[MACE-MPA-0 (machine-learned potential)] triclinic ordered Ga0.6Al0.4P0.2As0.8 (space group P1), S replacing As (site 4 of 4), substituted fraction x = 1/12: substitution energy E_sub = -0.3 eV
[PBEsol] rhombohedral In3Se (space group R-3m), (11-20) slab, 3.9 Å thick film: electronic DOS in a window of about ±0.2 eV centered on the Fermi energy = 0.341 states/eV per atom
[r²SCAN] rhombohedral Rh2Ni3 (space group R-3m) (remark: doubtful): E_form = 0.0 eV atom⁻¹
[LDA] orthorhombic V3SiC (space group Cmcm): electronic DOS in a window of about ±0.2 eV centered on the Fermi energy = 0.618 states/eV per atom
[MEAM (force field)] rhombohedral Pt4Cu (space group R-3m): arithmetic mean of the Voigt and Reuss shear moduli = 60.75 GPa, aggregate Young's modulus Y (VRH) = 168.2 GPa, elastic constant C11 = 356.6 GPa, elastic constant C12 = 214.2 GPa, elastic constant C13 = 192.6 GPa, elastic constant C33 = 295.9 GPa
[LDA] BaIrSnGe (space group P4/nmm), (100) surface, 10.5 Å film (remark: doubtful: it includes the strain energy of another functional's geometry): surface formation energy = 0.7 J/m^2
[LDA] KNaPH (space group P3m1), (11-20) surface, 14.9 Å film (remark: doubtful: it includes the strain energy of another functional's geometry): surface formation energy = 0.3 J/m^2
[PBEsol] rhombohedral CaZnSbH (space group R3m), (11-20) slab, 8.6 Å thick film: surface formation energy = 0.5 J/m^2
[r²SCAN] orthorhombic La2CuZn4Ga3 (space group C222), In replacing Zn (site 3 of 3), substituted fraction x = 1/12: lattice parameter along the a axis = 6.070 Å, unit-cell edge length b = 6.092 Å, lattice constant c = 10.54 Å, average bond length at the dopant site (5 nearest neighbors) = 2.711 Å, change in average atomic volume = 1.632 %
[LDA] V2O5 (space group C2/m), Cl substituting for O (3-fold site), 1 in 20: net μ_spin per cell = 1 Bohr magnetons, maximum local spin moment = 0.408 Bohr magnetons
[PBEsol] BaSrCdPBi (space group Cmc21), (110) surface, 13.3 Å film: E_vac − E_VBM = 2.7 eV
[HSE12s] Rh3Ga, (111)-cut slab, ≈13 Å thick, Ga → Pt substitution at the outermost Ga sites: electronic DOS in a window of about ±0.2 eV centered on the Fermi energy = 0.561 states/eV per atom